1. Zr₅Ge₃ [P6₃/mcm, No. 193]: LAK electronic density of states near the Fermi level (within about 0.4 eV) 0.476 states/eV per atom
2. Ti₂LiS₄ [Fd-3m, No. 227], neutral Ti vacancy defect (Vac(Ti)), 28-atom cell: GGA-PBE electronic density of states near the Fermi level (within about 0.4 eV) 0.129 states/eV per atom
3. trigonal Bi₂Pt [P31m, No. 157]: MS2 electronic density of states near the Fermi level (within about 0.4 eV) 0.407 states/eV per atom
4. Ni8GeSi3 [Pm], Au substituting for Ni (site 7 of 8), 12.5% Au: GGA-PBEsol electronic density of states near the Fermi level (within about 0.4 eV) 0.448 states/eV per atom